compound; space group; case; method; remark; E_form [eV]
CaMg3O4; Pmmm; neutral O interstitial, 32-atom cell, from the pure elements; DFT (PBEsol); -; 0.7
ScHf3Zn8; P3m1, #156; neutral vacancy on the Hf sublattice (next to 4 Hf and 12 Zn), 36-atom supercell, elemental reference states; SOGGA; doubtful: it includes the strain energy of another functional's geometry; 2.3
Ni2InSn; Pmm2, #25; neutral vacancy on the In sublattice (next to 2 In, 6 Ni and 1 Sn), 24-atom supercell, elemental reference states; optB86b-vdW; doubtful: it includes the strain energy of another functional's geometry; 1.7
TaCo6Al; P-6m2, #187; neutral antisite Ta on the Co sublattice (site 2 of 2), 24-atom supercell, elemental reference states; DFT (r2SCAN); -; 0.5
Sc4PS4; I4/m, #87; neutral vacancy on the S sublattice, 36-atom supercell, elemental reference states; r2SCAN+rVV10; -; 4.8
Pt5Se9Te; P3m1; neutral Te interstitial, 45-atom cell, from the pure elements; optB88-vdW; doubtful: it includes the strain energy of another functional's geometry; 3.2
La4Zr3O12; R-3, #148; neutral antisite La on the Zr sublattice (site 2 of 2), 38-atom supercell, elemental reference states; r2SCAN+D3(BJ)-ATM; -; 4.0
Ti2Ta2Ru3Cu; R3m; neutral Ta-on-Ru antisite (site 2 of 3), 32-atom cell, from the pure elements; DFT (PBEsol); doubtful; 0.7
plutonium disilicide (PuSi2); P6/mmm, #191; neutral vacancy on the Si sublattice, 36-atom host supercell, Pu-rich regime; DFT (r2SCAN); "not the ground state; doubtful: it includes the strain energy of another functional's geometry"; -1.6
Sc6Rh5Ge; Immm, #71; neutral vacancy on the Rh sublattice (site 1 of 3), 24-atom supercell, elemental reference states; DFT (PBEsol); -; 1.9
Y2SSeH2; P-3m1, #164; neutral antisite Se on the S sublattice, 54-atom supercell, elemental reference states; DFT (r2SCAN); -; 0.5
ordered Hf0.5Zr0.5Ni2; F-43m, #216; neutral vacancy on the Hf sublattice, 24-atom supercell, elemental reference states; MS-B86bl; doubtful: it includes the strain energy of another functional's geometry; 0.9
VCr2Mn; F-43m; neutral Cr vacancy (next to 4 Cr and 4 V), 32-atom cell, from the pure elements; MS-B86bl; doubtful: it includes the strain energy of another functional's geometry; 2.7
ruthenium(III) bromide (RuBr3); P63/mcm, #193; neutral interstitial Br, 24-atom host supercell, Ru-rich regime; DFT (r2SCAN); doubtful: it includes the strain energy of another functional's geometry; 2.5
CaMg2PAs; P3m1; neutral Ca interstitial, 30-atom cell, from the pure elements; PET-OMat-S+D3(BJ) (machine-learned potential); -; 1.5
ordered In0.25Al0.75As; P3m1, #156; neutral vacancy on the As sublattice (site 2 of 4), 32-atom supercell, elemental reference states; DFT (PBEsol); -; 3.3
Y6Au5Sn; Cmmm, #65; neutral antisite Sn on the Au sublattice (site 2 of 3), 36-atom supercell, elemental reference states; DFT (PBEsol); doubtful; 0.4
hafnium germanate (HfGeO4); C2/c, #15; neutral interstitial O, 24-atom supercell, elemental reference states; DFT (PBEsol); doubtful: it relaxed to a cell whose proportions differ from the given one's by over 8%; 2.1
CuB2SnO6; P-1, #2; neutral antisite Cu on the B sublattice, 30-atom supercell, elemental reference states; SevenNet-l3i5 (machine-learned potential); -; 6.3
ordered MoS1.75Te0.25; P3m1, #156; neutral vacancy on the Mo sublattice (site 4 of 4), 36-atom supercell, elemental reference states; MACE-MPA-0+D3(BJ) (machine-learned potential); -; 2.9
Mg2Pt5Au; Pbam, #55; neutral antisite Au on the Pt sublattice (site 2 of 3), 32-atom supercell, elemental reference states; DFT (PBEsol); -; 0.1
Ba2Pt3ZnSi4; P-4m2; neutral Si interstitial, 30-atom cell, from the pure elements; DFT (PBEsol); doubtful; 1.2
Al3P2As; P3m1, #156; neutral interstitial H, 24-atom supercell, elemental reference states; DFT (PBEsol); -; 1.8
barium metatantalate (BaTa2O6); P4/mmm, #123; neutral vacancy on the O sublattice (6-fold site), 36-atom supercell, elemental reference states; hybrid DFT (HSE06); doubtful: it includes the strain energy of another functional's geometry; 6.1